First-principles data

Q: What does DFT (PBEsol) give for ordered SnCdSe1.5Te0.5 in P4/mmm?
A: The DOS within ~0.2 eV of E_F is 0.192 states/eV per atom.

Task: estimate the LAK result for Zr3TiN4 in R-3m.
Answer: DOS within ~0.2 eV of E_F 0.343 states/eV per atom

Task: estimate the DFT (PBE) result for ordered Na0.5Li0.5MoO2 in C2/m (under biaxial strain of -1.6% in the (100) plane) (remark: doubtful).
Answer: DOS within ~0.2 eV of E_F 0.107 states/eV per atom

Task: estimate the LAK result for WN in P-6m2 (on the lattice of NbN).
Answer: DOS within ~0.2 eV of E_F 0.545 states/eV per atom and Fermi velocity averaged over the Fermi surface 6.617 10⁵ m/s

Q: What does DFT (PBE) give for MoVLa2N4 in P-6m2?
A: The DOS within ~0.2 eV of E_F is 0.408 states/eV per atom.

Q: What does DFT (PBE) give for MoW2Nb in Pm (uniaxial strain ε = -0.75% along [100])?
A: The DOS within ~0.2 eV of E_F is 0.428 states/eV per atom, the Fermi velocity averaged over the Fermi surface is 7.472 10⁵ m/s, the elastic strain energy is 0.748 meV/atom and the uniaxial stress σ (positive in tension) is -2.042 GPa.

Task: estimate the DFT (PBEsol) result for Ga3Ta in I4/mmm.
Answer: DOS within ~0.2 eV of E_F 0.203 states/eV per atom, Fermi velocity averaged over the Fermi surface 4.367 10⁵ m/s, direction-averaged ω_p 2.665 eV, intraband plasma energy for polarisation parallel to the basal plane 2.611 eV, intraband plasma energy for polarisation parallel to the c axis 2.770 eV and direction-averaged resistivity scaling figure of merit (ρ_0λ) 35.72 10⁻¹⁶ Ω m²

Q: What does DFT-LDA give for BiTe in R-3m?
A: The DOS within ~0.2 eV of E_F is 0.635 states/eV per atom.

Task: estimate the DFT (PBEsol) result for delta′-niobium nitride in P6_3/mmc.
Answer: DOS within ~0.2 eV of E_F 0.202 states/eV per atom and Fermi velocity averaged over the Fermi surface 4.499 10⁵ m/s

Task: estimate the DFT (PBE) result for Hf2Ti3C2N3 in Cm (under biaxial strain of -1.5% in the (010) plane).
Answer: DOS within ~0.2 eV of E_F 0.303 states/eV per atom

Q: What does DFT (PBEsol) give for NiPdCoFe in Pmmm (ε = +3% along [010], all other strain components zero)?
A: The DOS within ~0.2 eV of E_F is 0.810 states/eV per atom, the electron spin polarization in an energy window around E_F is -62.71 %, the largest local spin magnetic moment μ_spin is 2.941 μ_B, the elastic strain energy is 8.400 meV/atom and the uniaxial stress σ (positive in tension) is 8.306 GPa.

Task: estimate the DFT (PBE) result for Li3Al2Bi2 in C2/m.
Answer: DOS within ~0.2 eV of E_F 0.220 states/eV per atom